First-principles data

- low-density a-InGaZnO4 model with ρ = 5.53 g·cm⁻³, O atom (bonded to 2 In and 2 Ga; 3.97 Å from the defect) at interstitial H (charge +1; as a hydroxyl; nearest metals Ga at 2.3 Å, In at 2.8 Å, In at 2.9 Å, In at 3.2 Å and In at 3.3 Å): r2SCAN (remark: such values missed their lab check; a learned potential made the glass) ¹⁷O QCC (C_Q) 3.88 MHz, asymmetry parameter η of the electric field gradient tensor 0.51